crystal  symmetry  theory  remark  result
ZnC₄N₄H₂S₆  Pbcn  r2SCAN+rVV10  -  n(H 1s) per atom summed over filled states 0.5; VBM-referenced center of mass of the occupied H 1s partial DOS -8.81 eV; n(S 3p) per atom summed over filled states 4.2; VBM-referenced center of mass of the occupied S 3p partial DOS -2.89 eV
C14H24Ag2F4O4S4  P-1  r2SCAN + SOC  -  valence-band spin splitting Δ_v 0.00 meV; valence-band spin-splitting coefficient α 0.00 eV Å; SOC-induced conduction-band spin splitting 0.00 meV; spin-splitting coefficient α for conduction electrons 0.00 eV Å
Bi₂Hf₄AsP  P3̄m1  r²SCAN  -  E_f -0.82 eV/atom
TaRbFr₂Po₄  I4̄2m  r2SCAN+rVV10  -  average volume per atom 48.9 Å3/atom
ThBa₂Li₂S₅  C2/m  r2SCAN+rVV10  -  K/G 1.75; speed of sound (longitudinal) 4.15 km/s; transverse elastic wave velocity v_t 2.36 km/s; mean acoustic wave velocity 2.62 km/s; Debye temperature T_D 268 K; amorphous limit of the lattice thermal conductivity 0.58 W/mK
Zn₅HfSc₂  I4/mmm  r²SCAN  -  magnetic moment at the Sc site 0.17 μB
GaFeCu₂  P4/mmm  r²SCAN  -  mean Bader charge on copper atoms -0.19 e; mean Bader charge on iron atoms 0.23 e; mean Bader charge on gallium atoms 0.14 e
PdNb₂Ti  P4mm  r²SCAN  metallic, and in good metals electrons carry most of the heat  K/G 3.21; speed of sound (longitudinal) 5.33 km/s; transverse elastic wave velocity v_t 2.50 km/s; mean acoustic wave velocity 2.81 km/s; Debye temperature T_D 327 K; amorphous limit of the lattice thermal conductivity 0.87 W/mK
CaSr₃Br₆Cl₂  C2/m  r2SCAN+rVV10 shifted to the HSE06 gap  -  principal index of refraction at λ = 589 nm with vibration direction 19° from c 1.72; refractive index for 589 nm light polarised at an angle of 16° to the a-axis 1.75; index of refraction along b at a wavelength of 589 nm 1.75
Ti₄BaSe₈  R3̄m  r2SCAN+rVV10  -  net magnetization 0.15 μ_B/atom
Zn₄Cu₈Sr  I4/mmm  r²SCAN  -  Zn–Zn nearest-neighbor distance 2.43 Å; Cu–Cu nearest-neighbor distance 2.46 Å; shortest Cu–Zn distance 2.49 Å; shortest Sr–Cu distance 3.12 Å
GaZn₂Pt  P6₃/mmc  r²SCAN  -  ⟨V_Bader⟩(Pt) 21.9 Å3; ⟨V_Bader⟩(Zn) 13.3 Å3; ⟨V_Bader⟩(Ga) 14.1 Å3
TaAsO4  Pnna  r²SCAN  -  dE_g/dP 38.9 meV/GPa; calculated derivative of the band gap with respect to ln V -3.62 eV; calculated volume deformation potential of the minimum direct band gap -4.53 eV; bulk modulus B 93.2 GPa
PdHoAs  Pnma  r²SCAN  -  arsenic 4p band centre (filled states only, Fermi level at zero) -3.97 eV
Hg₂KRb₂Cl₇  I4/mmm  HSE  -  calculated min. direct gap 2.99 eV; calculated E_g (with SOC) 1.57 eV; calculated smallest direct gap including spin–orbit coupling (SOC) 2.94 eV
InRbH₂  Pnma  HSE  -  calculated band gap E_g 2.00 eV